Simulation summary

Within DD-PBE0 on HSE06 geometries, V_{N}-Mg_{Ga} in hexagonal GaN (charge +1, spin 1/2, about Cs symmetry, nucleus: Ga with 3 N at 1.89 Å, 3.55 Å from the atom with the most spin) (remark: this charge is never the stable one; the isotropic part lacks core polarization) is found to have a gallium-69 contact hyperfine constant of -3.12 MHz and an anisotropic part (A∥ − a_iso)/2 of the ⁶⁹Ga hyperfine interaction of 22.9 MHz.